Calculated properties

| compound | space group | functional | remark | result |
|---|---|---|---|---|
| monoclinic FeVF<sub>4</sub> | P2<sub>1</sub>/c | r2SCAN+U | - | formation energy per atom -2.8 eV atom⁻¹ |
| CsRbLu2O4 | P-6m2 | r2SCAN+rVV10 | - | mean atomic volume 17 Å3/atom |
| monoclinic Li<sub>4</sub>SbS<sub>2</sub>I<sub>3</sub> | P2<sub>1</sub> | r2SCAN+D4 | - | crystallographic density D<sub>x</sub> 3.88 g/cm3; ΔE vs. competing phases 40 meV atom⁻¹ |
| Cs2ScInBr6 | P-6m2 | HSE06 | - | calculated minimum direct band gap 2.45 eV |
| rhombohedral Li<sub>3</sub>Co<sub>5</sub>O<sub>8</sub> | R-3m | r2SCAN+U | - | calculated minimum direct band gap 1.88 eV |
| tetragonal KAuH<sub>2</sub> | I4/mcm | HSE06 | - | calculated electronic band gap 1.2 eV |
| monoclinic K<sub>5</sub>Co<sub>2</sub>F<sub>12</sub> | C2/m | r2SCAN+U | the magnetic order is undecided | max. atomic moment 3.16 μ_B; saturation magnetization 0.11 T; energy of the lowest non-ferromagnetic order relative to the ferromagnetic state -2 meV per magnetic atom |
| rhombohedral Sr<sub>3</sub>NiInO<sub>6</sub> | R-3c | r²SCAN | - | crystallographic density D<sub>x</sub> 5.95 g/cm3; ΔE vs. competing phases 0 meV atom⁻¹; cohesive energy 5.04 eV atom⁻¹; DOS at E<sub>F</sub> 0.49 per eV per atom |